Calculated properties

PET-OMat-S (machine-learned potential) gives Cd₃STe₂ in Imm2, no. 44 (with the lattice vectors of Hg₃STe₂) a K_0 of 35 GPa.

Stillinger-Weber (force field) predicts that CdHg₃STe₃ in Amm2, no. 38 has a K_0 of 47 GPa.

PET-OMat-S (machine-learned potential) predicts that CaMnP₂W in I-4m2, no. 119 (remark: doubtful: it relaxed to a cell whose proportions differ from the given one's by over 8%) has a K_0 of 65 GPa.

Experiment gives NbS2 (phase not stated) a bulk modulus of 57 GPa. GFN1-xTB (tight binding) gives niobium disulfide (NbS₂) in Pa-3, no. 205 (remark: doubtful: this method may have relaxed the cell to another structure than the given one) a K_0 of 76 GPa.

vdW-DF2 predicts that TiTcPdAl in F-43m has a K_0 of 160 GPa.

MACE-MPA-0+D3(BJ) (machine-learned potential) predicts that Br₂ISc in C2/m, no. 12 has a K_0 of 12 GPa.

r2SCAN predicts that Y2CN2O2 in P63/mmc has a K_0 of 130 GPa.

SevenNet-0 (machine-learned potential) predicts that Ag₄Al₃Cu in P2/m, no. 10 has a K_0 of 95 GPa.

HSE06 predicts that AuCuPd₆ in P4/mmm, no. 123 has a K_0 of 166 GPa.

PBEsol gives AgMn₂Ta₃ in P4/mmm, no. 123 a K_0 of 211 GPa.

r2SCAN gives V3Ta2Al in P4/mmm a K_0 of 176 GPa.

Stillinger-Weber (force field) gives Hg5ZnS4Te2 in P3m1 a K_0 of 65 GPa.